- reaction cyclo[C(CC)CCCHCH]* → CHCHC(CC)CC* on Al/Ru-terminated RuAl(110): rev-vdW-DF2 (remark: this method missed its lab check) forward barrier Ea,fwd, referenced to the adsorbed reactant 1.46 eV
- amorphous indium-gallium oxide (1:2 In:Ga), O atom (bonded to 1 In and 2 Ga; 3.22 Å from the defect) at interstitial H (charge -1; as a hydroxyl; nearest metals Ga at 2.4 Å, Ga at 2.5 Å, Ga at 2.7 Å, Ga at 2.8 Å and In at 3.2 Å): HSE06 on r²SCAN geometries (remark: such values missed their lab check; a learned potential made the glass; it may ionize in a larger cell; metals trap two of the electrons, and in HSE06 such forms are almost never as stable as charge +1) C_Q(¹⁷O) 5.50 MHz